antipolar orthorhombic (Pbca) ZrO2 with Gd on 3.12% of the cation sites, Sc on 3.12% of the cation sites and compensating vacancies on 1.56% of the O sites, stress-free, one quasi-random Zr30GdScO63 cell by HSE06 on r²SCAN+rVV10 geometries (remark: not checked against measurements; 4f levels left out) -> offset of the highest occupied level from that of the polar Pca2_1 phase, aligned at the anions -0.08 eV, conduction band minimum relative to that of the polar Pca21 phase (aligned at the anions) -0.12 eV
HfO₂:La,Y (P21/c monoclinic), La on 6.25% and Y on 6.25% of cation sites, compensating vacancies on 3.12% of O sites, unstressed, disorder represented by a single Hf₂₈La₂Y₂O₆₂ quasirandom cell by HSE06 on r²SCAN+rVV10 geometries (remark: not checked against measurements) -> offset of the highest occupied level from that of the polar Pca2_1 phase, aligned at the anions 0.00 eV, conduction band minimum relative to that of the polar Pca21 phase (aligned at the anions) -0.45 eV
antipolar orthorhombic (Pbca) ZrO2 with Ce on 12.5% of the cation sites, with the dopants clustered on neighbouring sites, stress-free, Zr28Ce4O64 cell by HSE06 on r²SCAN+rVV10 geometries (remark: not checked against measurements) -> offset of the highest occupied level from that of the polar Pca2_1 phase, aligned at the anions -0.12 eV, conduction band minimum relative to that of the polar Pca21 phase (aligned at the anions) 0.00 eV
Sm-doped monoclinic HfO₂ (P21/c) with Sm on 12.5% of cation sites and charge-compensating vacancies on 3.12% of O sites, unstressed, disorder represented by a single Hf₂₈Sm₄O₆₂ quasirandom cell by HSE06 on r²SCAN+rVV10 geometries (remark: not checked against measurements; 4f levels left out) -> offset of the highest occupied level from that of the polar Pca2_1 phase, aligned at the anions 0.00 eV, conduction band minimum relative to that of the polar Pca21 phase (aligned at the anions) -0.04 eV
cation-anion co-doped ZrO₂ (Nb on 3.12% of metal sites, N on 1.56% of anion sites) in the antipolar orthorhombic Pbca phase, unstressed, disorder represented by a single Zr₃₁NbO₆₃N quasirandom cell by HSE06 on r²SCAN+rVV10 geometries (remark: not checked against measurements) -> offset of the highest occupied level from that of the polar Pca2_1 phase, aligned at the anions 0.18 eV, conduction band minimum relative to that of the polar Pca21 phase (aligned at the anions) 0.05 eV
(Al, Ti)-codoped HfO₂ in the antipolar Pbca structure (6.25% and 3.12% cation substitution, respectively, with compensating vacancies at 1.56% of O sites), unstressed, disorder represented by a single Hf₂₉Al₂TiO₆₃ quasirandom cell by HSE06 on r²SCAN+rVV10 geometries (remark: not checked against measurements) -> offset of the highest occupied level from that of the polar Pca2_1 phase, aligned at the anions 0.00 eV, conduction band minimum relative to that of the polar Pca21 phase (aligned at the anions) -0.35 eV
P42/nmc tetragonal HfO₂ containing 12.5% lanthanum and 12.5% tantalum on the metal sites, unstressed, disorder represented by a single Hf₂₄La₄Ta₄O₆₄ quasirandom cell by HSE06 on r²SCAN+rVV10 geometries (remark: not checked against measurements; the polar phase is strongly distorted; the tetragonal cell is distorted, and is tetragonal only on average) -> offset of the highest occupied level from that of the polar Pca2_1 phase, aligned at the anions -0.09 eV, conduction band minimum relative to that of the polar Pca21 phase (aligned at the anions) -0.04 eV
charge-compensated Sc-doped tetragonal ZrO₂ (P42/nmc) with Sc on 18.8% of cation sites and vacancies on 4.69% of O sites, unstressed, disorder represented by a single Zr₂₆Sc₆O₆₁ quasirandom cell by HSE06 on r²SCAN+rVV10 geometries (remark: not checked against measurements; a more distorted form of the stress-free polar phase is lower) -> offset of the highest occupied level from that of the polar Pca2_1 phase, aligned at the anions -0.08 eV, conduction band minimum relative to that of the polar Pca21 phase (aligned at the anions) 0.44 eV
P42/nmc ZrO₂ containing 12.5 cation% Nb and compensating cation vacancies on 3.12% of the cation sites, unstressed, disorder represented by a single Zr₂₇Nb₄O₆₄ quasirandom cell by HSE06 on r²SCAN+rVV10 geometries (remark: not checked against measurements) -> offset of the highest occupied level from that of the polar Pca2_1 phase, aligned at the anions -0.08 eV, conduction band minimum relative to that of the polar Pca21 phase (aligned at the anions) 0.14 eV
antipolar orthorhombic (Pbca) Hf0.5Zr0.5O2 with Sc on 6.25% of the cation sites and Ta on 6.25% of the cation sites, stress-free, one quasi-random Hf14Zr14Sc2Ta2O64 cell by HSE06 on r²SCAN+rVV10 geometries (remark: not checked against measurements) -> offset of the highest occupied level from that of the polar Pca2_1 phase, aligned at the anions -0.12 eV, conduction band minimum relative to that of the polar Pca21 phase (aligned at the anions) -0.14 eV
monoclinic Hf₀.₅Zr₀.₅O₂, space group P21/c, with Lu on 12.5% and Ta on 12.5% of cation sites, unstressed, disorder represented by a single Hf₁₂Zr₁₂Lu₄Ta₄O₆₄ quasirandom cell by HSE06 on r²SCAN+rVV10 geometries (remark: not checked against measurements) -> offset of the highest occupied level from that of the polar Pca2_1 phase, aligned at the anions 0.01 eV, conduction band minimum relative to that of the polar Pca21 phase (aligned at the anions) -0.20 eV
vacancy-compensated Ca-doped Hf₀.₅Zr₀.₅O₂ in the antipolar Pbca structure, 6.25% Ca on cation sites, 3.12% V_O on O sites, unstressed, disorder represented by a single Hf₁₅Zr₁₅Ca₂O₆₂ quasirandom cell by HSE06 on r²SCAN+rVV10 geometries (remark: not checked against measurements) -> offset of the highest occupied level from that of the polar Pca2_1 phase, aligned at the anions -0.12 eV, conduction band minimum relative to that of the polar Pca21 phase (aligned at the anions) 0.09 eV